At the r2SCAN+rVV10 level, the band of the O-H stretch of hydrogen-bonded OH bonded to Si (one mode per cell) at the reacting site after the step O-HfCl3* + iPrOH → O-HfCl2(OiPr)* + HCl (earlier: HfCl4 binds at O-H and loses Cl as HCl) on α-cristobalite SiO2(101) with 4.9 single silanols per nm² (1.6 nm² cell) (remark: not checked against measurements; the product may have lower forms) shows an infrared intensity (per cell, field normal to the surface) of 130 km/mol.